At the GGA-PBE level, Sn incorporated on the As sublattice (8-fold site) in CsCu4As3 (space group No. 123) (1 out of 12) shows a lattice parameter a of 4.172 Å, a c-axis lattice parameter of 10.08 Å, a mean dopant-site bond length (CN = 8) of 2.732 Å and a ΔV_atom/V_atom of 2.083 %.

According to GGA-PBE, GaAl2PAs2 (space group No. 119) has a lattice parameter a of 4.005 Å, a c-axis lattice parameter of 16.95 Å, a volumetric mass density of 3.720 g/cm3, a mean NN distance of 2.440 Å and an average bond length from P to its 4 closest atoms of 2.410 Å.

At the GGA-PBE level, Pt incorporated on the Ag sublattice in Heusler LiAg2Sn (1 out of 16) shows a lattice parameter a of 6.662 Å, a mean dopant-site bond length (CN = 8) of 2.802 Å and a ΔV_atom/V_atom of -0.980 %.

At the GGA-PBE level, In4GaP4As (space group Cm) shows a lattice parameter a of 7.246 Å, a cell length b of 4.183 Å and a c-axis lattice parameter of 17.29 Å.

At the GGA-PBE level, Te incorporated on the S sublattice (site 3 of 4) in 8H-zinc monosulfide (1 out of 24) shows a lattice parameter a of 3.870 Å, a c-axis lattice parameter of 25.31 Å, a mean dopant-site bond length (CN = 4) of 2.589 Å and a ΔV_atom/V_atom of 1.734 %.

At the r²SCAN level, Ba incorporated on the K sublattice in KRb2Au3Sb2 (space group No. 166) (1 out of 4) shows a lattice parameter a of 6.500 Å, a c-axis lattice parameter of 21.52 Å, a mean dopant-site bond length (CN = 18) of 4.064 Å and a ΔV_atom/V_atom of -1.281 %.

According to GGA-PBEsol, ordered In0.4Ga0.6As (space group No. 160) has a lattice parameter a of 4.123 Å and a c-axis lattice parameter of 50.65 Å.

At the GGA-PBE level, La incorporated on the Mg sublattice (site 2 of 2) in ordered Mg0.5Zn0.5O (space group No. 156) (25% La substitution) shows a lattice parameter a of 3.349 Å, a c-axis lattice parameter of 10.95 Å, a mean dopant-site bond length (CN = 4) of 2.375 Å and a ΔV_atom/V_atom of 8.415 %.